Calculated properties

Al3PAs2 (I-4m2, tetragonal)
functional: DFT (r2SCAN)
computed electronic band gap: 1.8 eV

Co4NbTi (F-43m, cubic)
functional: DFT-PBE
heat of formation: -0.2 eV atom⁻¹

VO2 (I4/mmm, tetragonal), FM ordering
functional: DFT-PBE
density of states within about 0.4 eV of the Fermi energy: 0.402 states/eV per atom
spin polarization ratio near the Fermi energy: 75.58 %
highest spin moment of any atom: 0.932 μ_B

CuAgWTi (P4mm, tetragonal)
functional: PET-OMat-S (machine-learned potential)
volume: 16 A^3/atom

BiMnO3 (Pm-3m)
functional: DFT (LDA)
remark: doubtful: it includes the strain energy of another functional's geometry
relative total energy (R3m phase taken as zero): 54.42 meV/atom

ZrHfGe2O8 (I-4, tetragonal)
functional: GW (G0W0@PBEsol)
computed smallest direct gap: 6.176 eV

ordered NbS1.5Se0.5, 2D slab, under an in-plane biaxial strain of +4.8%
functional: DFT-PBEsol
mean distance to the closest neighbouring atom: 2.513 angstrom
thickness between the outermost atoms: 3.176 angstrom
min. Se–1NN distance: 2.648 angstrom
longest Se bond length in the first coordination shell: 2.652 angstrom

Cu3TaSe4 (P-43m)
functional: r2SCAN+rVV10
computed smallest direct gap: 2.175 eV

ordered W0.5Mo0.5O3 (P4/mmm, tetragonal), pressurized to 3 GPa
functional: HSE06@PBE
computed smallest direct gap: 1.810 eV

Al4Au (Ccce, orthorhombic)
functional: DFT-PBEsol
ρ_calc: 5.650 g/cm3
mean distance to the closest neighbouring atom: 2.587 angstrom
a-axis length: 5.521 angstrom
lattice constant b: 11.58 angstrom
lattice parameter c: 5.606 angstrom
average distance from the Au site to its 8 nearest neighbors: 2.620 angstrom

ordered W0.25Mo0.75S2 (P-6m2, hexagonal), (0001)-plane biaxial strain: -2.4%
functional: rVV10
strain perpendicular to the (0001) plane: 1.145 %

ZnMgSi2As4 (I-4, tetragonal)
functional: DFT (r2SCAN)
harmonic average of the effective mass of holes over crystal directions: 0.225 m_e

high-temperature clinoenstatite (MgSiO3) (C2/c, monoclinic), (010)-plane biaxial strain: -0.5%
functional: PET-OMat-S (machine-learned potential)
E_strain: 0.372 meV/atom
⟨σ_∥⟩ (tension positive): -1.160 GPa

SrCaSn2O6 (P4/mmm), on the lattice of SrPbSn2O6
functional: mBJ
computed smallest direct gap: 3.959 eV

Cd6SiGeO2 (Imm2)
functional: DFT (LDA)
remark: doubtful: it includes the strain energy of another functional's geometry
heat of formation: -0.1 eV atom⁻¹

HfMoTe4, sheet, -0.8% biaxial strain in its plane
functional: DFT-PBE
vacuum work function: 5.1 eV